First-principles data

According to r²SCAN, BN in F4̄3m has a net Bader charge of N on the site with 4 B nearest neighbors of -2.25 e and a net Bader charge of B on the site with 4 N nearest neighbors of 2.25 e.
At the transition-state theory on PBEsol with r²SCAN+rVV10's prefactor level, an individual cobalt adatom on a two-monolayer pseudomorphic copper film on Ru(0001) (remark: not checked against measurements; the added element's arrangement is assumed; the prefactor is assumed, and may be tenfold off) shows an adatom-surface atom exchange rate per path at 25 °C of 1.2e+09 s⁻¹, an adatom-surface atom exchange rate per path at 100 °C of 6.3e+09 s⁻¹, an adatom-surface atom exchange rate per path at 250 °C of 4.1e+10 s⁻¹ and an adatom-surface atom exchange rate per path at 400 °C of 1.2e+11 s⁻¹.
At the HSE level, As on O's site in wurtzite ZnO in P63mc (net spin 1 μB at charge 0 and 0 μB at charge -1) shows a (0/-1) level relative to the valence band maximum of 1.97 eV and a (0/-1) level's depth below the conduction band minimum of 0.57 eV. As measured, ZnO (P63mc) has a defect level above the valence band of 164 meV (for As, As-related acceptor, deeper of two, photoluminescence).
At the r²SCAN level, an H on metal at an O vacancy holding one H (charge -1; with two electrons trapped on metals) in amorphous indium gallium oxide with an atomic In:Ga ratio of 3:1 (remark: such values missed their lab check, which had only other elements; a learned potential made the glass; most sites may ionize in a larger cell; some sites aren't minima in HSE06; some sites include a lasting rearrangement of the glass; most sites are probably less stable than at charge +1) shows an average of abs(C_Q) for hydrogen-2 over the 7 sites where it is bound to 1 In and 1 Ga of 0.072 MHz.
At the RPBE on r²SCAN geometries level, Pd substituted at the Ta position in non-crystalline Ir₄₅Ta₅₅ (mean of the per-site values) (remark: the same calculation in r2SCAN missed its lab check; a learned potential made the glass; only 1 site gave a value; sites were chosen for an easy hop of the host's atom) shows a ΔQ relative to Ta self-diffusion (ΔEm − Eb, vacancy mechanism, Eb > 0 for attraction) of -0.12 eV.
At the ωB97X-D3(BJ) level, the bimolecular gas-phase abstraction step CH₃ + Ta(CH₃O)₅ → CH₄ + Ta(CH₃O)₄(HCHO) shows a q_Hirshfeld(Ta) in product 1 of 0.88 e, a r(C–H) for the bond formed in the second product of 1.10 Å, a Mayer bond order of the second product's new carbon–hydrogen bond of 1.00 and a Hirshfeld charge on C in the second product of -0.17 e.
According to r²SCAN on r²SCAN+rVV10 geometries, a surface O atom (bonded to Si, and to O of the adsorbate; 1.3 Å below the adsorbate-free surface's top heavy atom) beside adsorbed atomic O on low (α) cristobalite SiO₂(101) with 4.9 Si-H per nm² (θ = 0.61 nm⁻²) (remark: at best metastable, as a reacted form is lower; a bond of the surface opens) has a Bader charge on O in the ground state of -0.83 e.
At the binary-encounter-Bethe (BEB) theory on G0W0 levels//ωB97X-D3(BJ) level, gaseous SnMe3(O2CH) (name: (formato)trimethyltin) (remark: not checked against measurements) shows an electron-impact TICS at 100 eV of 18.1 Å², an electron-impact TICS at 200 eV of 14.5 Å², an electron-impact TICS at 500 eV of 8.55 Å² and an electron-impact TICS at 1000 eV of 5.19 Å².
According to HSE06+D3(BJ), an O dangling bond (backed by two Hf) with F in place of the O near the interface of amorphous HfO2 on monolayer WS2 (in the amorphous HfO₂, 1.2 Å away from interface 1) (remark: one site in one model; shallow levels aren't counted) has an energetically favored charge state across the whole bandgap of monolayer (ML) WS₂ of 0.00 e.
According to r²SCAN+rVV10, the reaction Hf(dmae)* + F* + Hdmae(g) → Hf(dmae)2* + HF(g) (dmae = 2-dimethylaminoethoxide) at a top Hf atom (originally bonded to 6 F) on (100) facet of HfF₄ (periodic surface cell, 1.52 nm² in area) (remark: not checked against measurements; a state may be metastable) has a ligand uptake energy (negative = exothermic) of 0.13 eV.
At the binary-encounter-Bethe (BEB) theory on G0W0 levels//ωB97X-D3(BJ) level, gaseous AlH3(thf) (name: trihydrido(tetrahydrofuran)aluminium) (remark: this method missed its lab check) shows a maximum total EI cross section of 16.4 Å².
According to r²SCAN+rVV10, an N atom (bonded to 2 C and Si, and to Zr of the surface; one of 2 alike) of intact adsorbed SiH(NMe2)3 on hydroxylated monoclinic ZrO₂(1̄11) surface (4.5 bridging OH/nm²) (θ = 0.75 nm⁻²) (remark: a bond of the surface opens) has a smallest bond length d(N–C) of 1.48 Å, a longest N–C bond length of 1.49 Å, a bonded N–Si distance of 1.78 Å, an adsorbate–surface N–Zr bond length of 2.60 Å and a vertical position with respect to the top non-H surface atom prior to adsorption of 1.1 Å.
At the ωB97M-V/SMD//B3LYP-D4 level, the third transition state in the aqueous cleavage of the Si-O bond of Si(NH2)2(OH)-OSiH3 (a cluster model of silicon oxynitride) by HF with HCl (3 further explicit waters, etchant at 1 mol/L, its parts already together, associative path; at this point: 3 H transfers) shows a Si-O WBO (bond to leaving group) of 0.69, a net atomic charge of the silicon centre from intrinsic atomic orbitals of 1.86 e and an IAO-derived partial atomic charge on the O being displaced of -1.02 e.
At the rev-vdW-DF2 level, an ordered monolayer of the sulfonic acid C4H10O3S (R-SO3H → RSO3* + ½ H2, R = butyl) on bare (111)-oriented iridium surface (2-molecule cell, 4.49 molecules/nm²) (remark: not checked against measurements) shows a substrate workfunction (WF) before SAM deposition of 5.79 eV.
According to r²SCAN ΔSCF on r²SCAN+rVV10 geometries, a C atom (in C7H11HfN; bonded to 3 H and N; one of 2 alike) of the adsorbed product of the step O-H* + O-Hf(C5H5)(NMe2)2* → (O)2Hf(C5H5)(NMe2)* + HNMe2 (earlier: HfCp(NMe2)3 binds at O-H and loses NMe2 as HNMe2) on hydroxylated monoclinic HfO2(001), with 7.6 bridging OH per nm² (coverage 0.95 per nm²) (remark: its lab check passed, but had no case like this; the product may have lower forms) has a C 1s core ionization energy (relative to the vacuum level of the surface with no adsorbate, calibrated using one experimental peak) of 290.25 eV.
At the transition-state theory on rev-vdW-DF2 level, one Zn atom adsorbed on bare β-Mo₂N-type tetragonal W₂N(001) (remark: the same calculation in r2SCAN+rVV10 missed its lab check on barriers; a lower route may have been missed; the surface is metastable, as it has a lower form) shows a single-path hopping rate in the most favourable direction at 25 °C of 2.8 s⁻¹, a single-path hopping rate in the most favourable direction at 100 °C of 1100 s⁻¹, a single-path hopping rate in the most favourable direction at 250 °C of 970000 s⁻¹ and a single-path hopping rate in the most favourable direction at 400 °C of 4.2e+07 s⁻¹.